Computed values

When HfBaCCl (R3m) is calculated with GGA-PBEsol, the density of states within about 0.4 eV of the Fermi energy is 0.348 states/eV per atom.
We ran GGA-PBEsol on Si$_{3}$CGe$_{2}$ (Cm) and found that its density of states within about 0.4 eV of the Fermi energy is 0.099 states/eV per atom.
When a $\mathrm{Ga_{Si}}$ center in Mg$_{3}$Ca$_{2}$Si (R-3m) (1 of 4 replaced) is calculated with GGA-PBE, the density of states within about 0.4 eV of the Fermi energy is 0.627 states/eV per atom.
When a neutral $\mathrm{Re_{i}}$ center in ReMoS$_{3}$Te (P3m1) (simulation box of 24 atoms) is calculated with GGA-PBEsol, the density of states within about 0.4 eV of the Fermi energy is 0.247 states/eV per atom.
We ran PW91 on a neutral $\mathrm{V_{Co}}$ center in CoFeCrSi (F-43m) (simulation box of 32 atoms) (remark: doubtful) and found that its density of states within about 0.4 eV of the Fermi energy is 0.932 states/eV per atom, its DOS spin polarization near E$_{F}$ is -3.35 %, its total spin magnetic moment of the cell is 17.74 μB and its maximum site-projected spin moment is 2.195 μB.
When Pd$_{5}$Ca (P6/mmm) is calculated with GGA-PBEsol, the density of states within about 0.4 eV of the Fermi energy is 0.814 states/eV per atom.
When Mo substituting for Hf in Hf3NbN4 (Pm-3m) (1 in 12) is calculated with GGA-PBE, the density of states within about 0.4 eV of the Fermi energy is 0.390 states/eV per atom.
We ran GGA-PBEsol on ReMo$_{3}$ (P4/mmm) and found that its density of states within about 0.4 eV of the Fermi energy is 0.818 states/eV per atom.
We ran MS2 on GaCa (Cmcm) and found that its density of states within about 0.4 eV of the Fermi energy is 0.459 states/eV per atom.
We ran LDA on Cd3Se2Te (P-3m1) and found that its density of states within about 0.4 eV of the Fermi energy is 0.268 states/eV per atom.
When Ir$_{3}$Pa (P4/mmm) (+2.4% biaxial strain in the (001) plane) is calculated with r²SCAN, the density of states within about 0.4 eV of the Fermi energy is 0.515 states/eV per atom.
We ran GGA-PBEsol on PbSn$_{2}$La$_{4}$ (I-42d) and found that its density of states within about 0.4 eV of the Fermi energy is 0.697 states/eV per atom and its formation energy referenced to the I-43d phases of La$_{4}$Pb$_{3}$ and La$_{4}$Sn$_{3}$ is -0.153 meV/atom.
We ran LDA on tetragonal tin(II) oxide (-0.75% biaxial strain in the (001) plane) and found that its density of states within about 0.4 eV of the Fermi energy is 0.047 states/eV per atom.
We ran revTPSS on Mo$_{3}$WGe$_{4}$Si$_{4}$ (P4mm) and found that its density of states within about 0.4 eV of the Fermi energy is 0.186 states/eV per atom.
We ran r²SCAN on Ta6CN2 (P-31m) and found that its density of states within about 0.4 eV of the Fermi energy is 0.311 states/eV per atom.
We ran LDA on Zr3CN2 (P6322) and found that its density of states within about 0.4 eV of the Fermi energy is 0.309 states/eV per atom.